Calculated properties

In<sub>2</sub>AlPAs<sub>2</sub>(010) surface (Cm), 4.2 Å thick film; DFT (LDA) (remark: doubtful: it includes the strain energy of another functional's geometry); surface energy: 0.6 J/m²
WMo (Imma), (001) surface, 8.9 Å film; DFT (r2SCAN); surface energy: 3.3 J/m²
LaPt<sub>2</sub>GeSi(100) surface (P4/nmm), 6.5 Å thick film; MACE-MPA-0 (machine-learned potential); surface energy: 1.0 J/m²
L10 CoPt (P4/mmm), (110) surface, 5.6 Å film; DFT (PBEsol); surface energy: 2.6 J/m²
Cd2NF (R-3m), (11-20) surface, 6.9 Å film; DFT (PBEsol); surface energy: 1.0 J/m²
ordered PtGe<sub>0.5</sub>Si<sub>0.5</sub>(010) surface (P2<sub>1</sub>/m), 3.7 Å thick film; PET-OMAD-S (machine-learned potential); surface energy: 1.2 J/m²
Pt<sub>3</sub>Au(001) surface (C2/c), 4.6 Å thick film; MACE-MPA-0 (machine-learned potential); surface energy: 1.3 J/m²
monoclinic gallium sesquioxide(100) surface, 17.9 Å thick film; DFT (LDA) (remark: doubtful: it includes the strain energy of another functional's geometry); surface energy: 0.9 J/m²